Computed values

* Mg6Se5S (C2/m): r2SCAN m*_DOS (electrons) 0.67 m_0, effective conduction band density of states (300 K) 1.4e+19 per cm³, CB1–CB2 separation 1.65 eV, mh* 0.89 m_0, mh* (DOS) 2.7 m_0, hole effective density of states (Nv) at room temperature 1.1e+20 per cm³
* CuGaAlO₄ (P4₁22, tetragonal): r2SCAN m*_DOS (electrons) 26 m_0, effective conduction band density of states (300 K) 3.3e+21 per cm³, separation between the lowest conduction band and the next one of the same spin 0.00 eV, mh* 46 m_0, mh* (DOS) 29 m_0, hole effective density of states (Nv) at room temperature 4e+21 per cm³